Calculated properties

formula & case & method & remark & ⁷¹Ga NMR quadrupolar coupling parameter C_Q [MHz] & η (EFG) \\
\hline
a-InGaZnO$_4$ (cooling rate 270 K/ps) & Ga atom (neighbours O at 1.86, 1.92, 1.93 and 2.20 Å; H at 1.59 Å; nearest metal Zn at 2.94 Å; 1.59 Å from the defect) at interstitial H (charge -1; as H on metal; nearest metals Ga at 1.6 Å, Zn at 2.3 Å, Zn at 2.5 Å, In at 3.1 Å and Ga at 3.1 Å) & HSE06 on r2SCAN geometries & such values missed their lab check; a learned potential made the glass; usually not the lowest form at this charge & -26.4 & 0.55 \\